DFT results

## dissociation of adsorbed AlHI₂ into adsorbed AlHI and I on Mo(110)
rev-vdW-DF2 results
remark: this method missed its lab check
transition-state energy referenced to the vapor-phase reactant: -4.02 eV

## the reaction CH3CH2OH* → CH3CH2O* + H* on Ru(0001) precovered with 1.3 PhEt per nm², 1.59 nm² cell, PhEt: ethylbenzene
optB88-vdW//rev-vdW-DF2 results
remark: the same calculation in rev-vdW-DF2 missed its lab check on clean surfaces' barriers; any barrier to entering the layer is left out
transition-state energy referenced to the vapor-phase reactant: -0.04 eV